tetragonal FeMoO₆Sb (space group P4₂nm, #102)
functional: r2SCAN+U
avg. Bader vol. (Fe): 9.2 Å³
avg. Bader vol. (Mo): 9.5 Å³
avg. Bader vol. (Sb): 9.1 Å³
avg. Bader vol. (O): 12.3 Å³

orthorhombic I₂O₂Pb₃ (space group Pnma, #62)
functional: r2SCAN+rVV10
avg. Bader vol. (Pb): 26.2 Å³
avg. Bader vol. (O): 14.2 Å³
avg. Bader vol. (I): 46.1 Å³

rhombohedral La₂RhSr (space group R3m, #160)
functional: r²SCAN
avg. Bader vol. (Sr): 46.1 Å³
avg. Bader vol. (La): 36.7 Å³
avg. Bader vol. (Rh): 33.4 Å³

monoclinic PdPt₂Sn₄ (space group C2/m, #12)
functional: r²SCAN
avg. Bader vol. (Pd): 19.6 Å³
avg. Bader vol. (Pt): 23.5 Å³
avg. Bader vol. (Sn): 21.0 Å³

rhombohedral B₆Ba₂CdO₁₂ (space group R3̄, #148)
functional: r²SCAN
avg. Bader vol. (Ba): 24.2 Å³
avg. Bader vol. (Cd): 14.3 Å³
avg. Bader vol. (B): 1.6 Å³
avg. Bader vol. (O): 15.3 Å³

tetragonal ordered Ba₀.₅Sr₀.₅S (space group P4/mmm, #123)
functional: r2SCAN+rVV10
avg. Bader vol. (Ba): 26.2 Å³
avg. Bader vol. (Sr): 20.3 Å³
avg. Bader vol. (S): 37.0 Å³

rhombohedral Co₃Sc₂Zn (space group R3̄m, #166)
functional: r²SCAN
avg. Bader vol. (Sc): 11.2 Å³
avg. Bader vol. (Co): 16.2 Å³
avg. Bader vol. (Zn): 16.0 Å³

triclinic Al₂MgO₆V (space group P1, #1)
functional: r2SCAN+U
avg. Bader vol. (Mg): 4.5 Å³
avg. Bader vol. (Al): 3.2 Å³
avg. Bader vol. (V): 6.9 Å³
avg. Bader vol. (O): 12.3 Å³

tetragonal FeGa₃Pt₁₂ (space group P4/mmm, #123)
functional: r²SCAN
avg. Bader vol. (Fe): 9.5 Å³
avg. Bader vol. (Pt): 16.5 Å³
avg. Bader vol. (Ga): 10.3 Å³

monoclinic Rb₂Sn₂Te₃ (space group C2/c, #15)
functional: r2SCAN+rVV10
avg. Bader vol. (Rb): 30.3 Å³
avg. Bader vol. (Sn): 30.8 Å³
avg. Bader vol. (Te): 49.7 Å³

rhombohedral BaCuPdSr (space group R3m, #160)
functional: r2SCAN+rVV10
avg. Bader vol. (Ba): 40.3 Å³
avg. Bader vol. (Sr): 40.8 Å³
avg. Bader vol. (Pd): 31.1 Å³
avg. Bader vol. (Cu): 22.9 Å³

Sr3AuZn (space group Pmmn)
functional: r²SCAN
avg. Bader vol. (Sr): 28.1 Å³
avg. Bader vol. (Au): 50.4 Å³
avg. Bader vol. (Zn): 46.6 Å³

monoclinic Au₃Cl₄Cs₈ (space group C2/m, #12)
functional: r2SCAN+rVV10
avg. Bader vol. (Cs): 43.6 Å³
avg. Bader vol. (Au): 50.7 Å³
avg. Bader vol. (Cl): 40.9 Å³

triclinic CuNi₂O₆Te (space group P1, #1)
functional: r2SCAN+U
avg. Bader vol. (Cu): 9.2 Å³
avg. Bader vol. (Ni): 8.9 Å³
avg. Bader vol. (Te): 8.7 Å³
avg. Bader vol. (O): 11.6 Å³

cubic AsAu₄La (space group F4̄3m, #216)
functional: r²SCAN
avg. Bader vol. (La): 20.4 Å³
avg. Bader vol. (Au): 20.1 Å³
avg. Bader vol. (As): 24.3 Å³

tetragonal AgGa₃La₂Zn₄ (space group P4̄m2, #115)
functional: r²SCAN
avg. Bader vol. (La): 23.1 Å³
avg. Bader vol. (Ag): 21.6 Å³
avg. Bader vol. (Zn): 17.4 Å³
avg. Bader vol. (Ga): 20.3 Å³